2H-NbSe₂, P-for-Se substitution (PSe), substituted fraction x = 1/16 by revTPSS (remark: doubtful: it includes the strain energy of another functional's geometry) → energy of substitution 1.17 eV